First-principles data

With r²SCAN on r²SCAN+rVV10 geometries, we obtain for a surface Ni atom (bonded to 6 Si, and to Ru of the adsorbate; 1.3 Å below the adsorbate-free surface's top heavy atom) beside intact adsorbed Ru(EtCp)2 on pristine NiSi(010) in the Pnma setting with b as the smallest lattice parameter (adsorption density 0.44 nm⁻²) (remark: the thin slab distorts; the surface is metastable, as it has a lower form; partly dissociated, with a bond stretched by over 18%) a Bader charge of Ni (ground state) of -0.42 e and a Bader charge of Ni (with the core hole, counting its charge) of -0.04 e.
With r²SCAN, we obtain for interstitial Ni in amorphous As₂Se₃ (for q = 0, averaged over cells with only the lowest-energy site of each counted) (remark: a learned potential made the glass; the guest binds to a flaw of the glass in some cells) a Bader charge of Ni of 0.25 e and a net spin moment of 0.0 μB.